First-principles data

monoclinic AlAgSeS in Cc, no. 9 was studied in derived from G₀W₀@HSE06, where its G₀W₀ quasiparticle gap opening relative to HSE06 equals 0.53 eV. 19H-SiC in P3m1 was studied in derived from G₀W₀@HSE06, where its G₀W₀ quasiparticle gap opening relative to HSE06 equals 0.56 eV.